{"formula": "NiCoSi₂", "sg": "Pmm2, no. 25", "case": "neutral vacant nickel site, calculated in a cell of 32 atoms", "xc": "PBEsol", "density of states within about 0.4 eV of the Fermi level [states/eV per atom]": 0.416, "spin polarisation near the Fermi level [%]": -11.53, "net spin moment of the cell [μB]": 1.51, "largest spin moment on one atom [μB]": 0.219}
{"formula": "Al₁₂MoNb₂Ta", "sg": "Pmmm, no. 47", "case": "neutral vacant aluminum site (site 3 of 6), calculated in a cell of 32 atoms", "xc": "r2SCAN", "density of states within about 0.4 eV of the Fermi level [states/eV per atom]": 0.255}